Pd3 Ti4 W1 (space group P4/mmm) by r2SCAN with spin–orbit coupling -> magnetocrystalline anisotropy K -0.078 MJ/m³, magnetocrystalline anisotropy energy -0.031 meV per magnetic atom